Crystal & Symmetry & System & Method & Remark & Effective mass of electrons [m_0] \\
\hline
CO2 & P4_2/mnm & at 2 GPa & LAK & - & 0.67 \\
ordered Mg0.5Hg0.5Te & Amm2 & - & r2SCAN meta-GGA & - & 0.08 \\
pyrochlore In2Si2O7 & - & at 5 GPa & r2SCAN meta-GGA & - & 0.31 \\
Rb3KZn2Pb2 & Pm & -0.75% biaxial strain in the (001) plane & r2SCAN meta-GGA & doubtful & 0.33 \\
AgSr2LiP2 & Amm2 & - & DFT (PBEsol) & - & 0.37 \\
delafossite CuAlO2 & R-3m & +1% uniaxial strain along [0001] & DFT-LDA & - & 0.71 \\
In4Al2P5As & P3m1 & +0.8% biaxial strain in the (0001) plane & HSE06 hybrid DFT & - & 0.12 \\
ordered CaPb2Se1.5S1.5 & P2/m & - & HLE17 & doubtful & 0.30 \\
HgPb2S2Cl2 & C2/m & - & r2SCAN meta-GGA & - & 0.56 \\
ordered Ba0.25Sr0.75Se0.25Te0.75 & Amm2 & -1% biaxial strain in the (010) plane & HSE06 hybrid DFT & doubtful & 0.36 \\
BSe & R-3m & at 1 GPa & r2SCAN+D3(BJ) & - & 0.33 \\
C2H4N2S2 & P2_1/c & at 1 GPa & HSE06+D3(BJ) & - & 1.33 \\